DFT results

We ran band alignment in G0W0 (on r²SCAN's bands) on an orthorhombic BaLaGaO4(011) slab in P212121 (remark: about 0.7 eV more on a face of like energy) and found that its ionisation energy by G0W0 at the most stable face is 6.58 eV and its electron affinity by G0W0 is 0.09 eV.
We ran band alignment in G0W0 (on r²SCAN's bands) on a rhombohedral Sr3MoO6(21-34) slab in R-3 (remark: about 0.5 eV less on a face of like energy) and found that its ionisation energy by G0W0 at the most stable face is 6.07 eV and its electron affinity by G0W0 is 1.59 eV.